{"compound": "MgZn3S4", "space_group": "P-43m", "system": "Bi substituting for S, 1 in 16", "method": "DFT-LDA", "net spin moment of the cell [μB]": 1, "largest spin moment on one atom [μB]": 0.527}
{"compound": "tetragonal MgNbCo2", "space_group": "P4/mmm", "method": "SevenNet-l3i5 (machine-learned potential)", "volume [Å³ per atom]": 14.5}
{"compound": "monoclinic HfTi5V2N4", "space_group": "Pm", "method": "mBEEF", "density of states within about 0.4 eV of the Fermi level [states/eV per atom]": 0.543}
{"compound": "rhombohedral Cs4AsI", "space_group": "R-3m", "system": "Te at the As position, 1-in-4 replacement", "method": "DFT (PBEsol)", "density of states within about 0.4 eV of the Fermi level [states/eV per atom]": 0.312}
{"compound": "orthorhombic Sr3PdP4", "space_group": "Immm", "system": "Ba at the Sr position (8-fold site), 1-in-12 replacement", "method": "r²SCAN+SOC", "density of states within about 0.4 eV of the Fermi level [states/eV per atom]": 0.259}
{"compound": "orthorhombic CdPt2Ga", "space_group": "Fmmm", "method": "PET-MAD-S 1.6 (machine-learned potential)", "volume [Å³ per atom]": 16.0}
{"compound": "tetragonal Hf2TiSi2", "space_group": "P4/mbm", "system": "neutral Si vacancy, 30 atoms per supercell, pure elements as reference", "method": "rev-vdW-DF2", "remark": "doubtful: it includes the strain energy of another functional's geometry", "formation energy [eV]": 3.52}
{"compound": "ZrSnS3Te", "space_group": "P3m1", "system": "neutral Li interstitial, 24-atom cell, from the pure elements", "method": "r2SCAN meta-GGA", "remark": "doubtful: it includes the strain energy of another functional's geometry", "formation energy [eV]": -1.59}
{"compound": "tetragonal Zr2Rh2Au", "space_group": "P4/mbm", "method": "WC", "density of states within about 0.4 eV of the Fermi level [states/eV per atom]": 0.697}
{"compound": "tetragonal LaVNiP2", "space_group": "I-4m2", "system": "(100) face, film thickness 7.6 Å", "method": "vdW-DF", "work function [eV]": 3.44}
{"compound": "triclinic Nb6WC2N5", "space_group": "P1", "system": "neutral N-on-C antisite defect (next to 6 Nb), cell size N_atoms = 28", "method": "DFT (PBEsol)", "density of states within about 0.4 eV of the Fermi level [states/eV per atom]": 0.248}
{"compound": "orthorhombic CsC", "space_group": "Pnma", "system": "(010) face, film thickness 7.4 Å", "method": "HSE06 hybrid DFT", "remark": "doubtful: the cells may differ in a second way, such as a distortion that only some of them made, so their differences needn't come from the stated change", "surface energy [J/m²]": 0.21}
{"compound": "tetragonal Ni8In2Bi", "space_group": "P4/mmm", "system": "Au at the Ni position (site 2 of 3), 1-in-32 replacement", "method": "DFT (PBEsol)", "density of states within about 0.4 eV of the Fermi level [states/eV per atom]": 0.985}
{"compound": "monoclinic B5N2PAs2", "space_group": "Cm", "system": "neutral N vacancy (site 1 of 2), 30 atoms per supercell, pure elements as reference", "method": "r²SCAN+rVV10", "formation energy [eV]": 4.22}
{"compound": "TaNbWAl9", "space_group": "Fmm2", "method": "r²SCAN+SOC", "density of states within about 0.4 eV of the Fermi level [states/eV per atom]": 0.291}
{"compound": "cubic zinc telluride", "system": "Cd at the Zn position, with 6.25% cadmium", "method": "DD-RSH-CAM", "calculated widest gap near the Fermi level [eV]": 2.425, "calculated gap between filled and empty levels [eV]": 2.425, "lab value": "undoped ZnTe (cubic, F-43m): band gap = 2.25 eV (300 K)"}
{"compound": "monoclinic Ga5PAs3Sb", "space_group": "Cm", "method": "r2SCAN meta-GGA", "lattice constant a [Å]": 13.39, "lattice constant b [Å]": 4.042, "lattice constant c [Å]": 9.900}
{"compound": "tetragonal Ag6TaNbTe8", "space_group": "P-4m2", "system": "Pb at the Ag position (site 1 of 3), 1-in-12 replacement", "method": "DSH", "remark": "doubtful: the k-mesh, or the interpolation on it, may be too coarse", "calculated widest gap near the Fermi level [eV]": 0.890, "calculated gap between filled and empty levels [eV]": 0.890}
{"compound": "trigonal Ba3Mg2Cu2Sb4", "space_group": "P-3m1", "system": "P at the Sb position (4-fold site), 1-in-16 replacement", "method": "DFT (PBEsol)", "substitution energy [eV]": -0.35}
{"compound": "tetragonal Yb2FeS4", "space_group": "I41/amd", "system": "Ag at the Fe position, 1-in-4 replacement", "method": "DFT (PBEsol)", "remark": "doubtful", "density of states within about 0.4 eV of the Fermi level [states/eV per atom]": 2.628, "spin polarisation near the Fermi level [%]": 50.15, "net spin moment of the cell [μB]": 9.165}
{"compound": "hexagonal RhNiP", "space_group": "P-62m", "system": "(10-10) face, film thickness 5.1 Å", "method": "r²SCAN+rVV10", "surface energy [J/m²]": 1.99}
{"compound": "orthorhombic Ca5Ge3O", "space_group": "Fmmm", "system": "Co at the Ge position (8-fold site), 1-in-12 replacement", "method": "HSE06 hybrid DFT", "density of states within about 0.4 eV of the Fermi level [states/eV per atom]": 0.313, "spin polarisation near the Fermi level [%]": 8.38, "net spin moment of the cell [μB]": 1.306, "largest spin moment on one atom [μB]": 2.043}
{"compound": "orthorhombic YScNi2Zn", "space_group": "Imm2", "method": "MACE-MPA-0 (machine-learned potential)", "volume [Å³ per atom]": 17.4}
{"compound": "Mg2RuPt9", "space_group": "P4/mmm", "system": "Pd substituting for Ru, 1 in 4", "method": "r²SCAN+SOC", "density of states within about 0.4 eV of the Fermi level [states/eV per atom]": 0.881}